DFT (PBEsol) run on Li4SrSb2 (space group R-3m) finished: elastic Debye temperature = 309.6 K
HSE06+D3(BJ) run on Zr2TiS3H3Cl3 (space group Cm) finished: volume = 15.3 Å³/atom
DFT (r2SCAN) run on half-Heusler HfRhSb finished: static dielectric constant = 20.6
DFT (r2SCAN) run on Ta2NbW5 (space group Pmm2) finished: lattice constant a = 5.129 Å, lattice constant b = 5.142 Å, lattice constant c = 5.122 Å, density = 16.89 g/cm³, mean distance to the nearest neighbour = 2.628 Å
DFT (r2SCAN) run on calcium disulfide (space group I4/mcm) finished: formation energy = -1.59 eV/atom
hybrid DFT (HSE06) run on InGa3Al4As8 (space group R3m) finished: calculated band gap = 1.36 eV
AM05 run on Ta2PdSb3 (space group P-4m2), on the lattice of Zr2PdSb3 finished: density of states within about 0.2 eV of the Fermi level = 0.735 states/eV per atom
DFT (PBEsol) run on TiWRu4Al2 (space group P4/mmm) finished: lowest optical phonon at the zone centre (negative if imaginary) = 131.0 cm⁻¹